| Compound | Space group | Theory | Formation energy from the elements [eV atom⁻¹] | lab value |
|---|---|---|---|---|
| Bi2O3 | Fd-3m | r2SCAN | -1.2 | Bi2O3 (P21/c): formation enthalpy -577 kJ/mol (298 K) |
| FePdGa3 | P3m1 | r2SCAN | -0.2 | - |
| Ca3ScAlSb4 | C2/m | r2SCAN | -1.0 | - |
| Cu2FeF6 | P21/c | r²SCAN+U | -2.1 | - |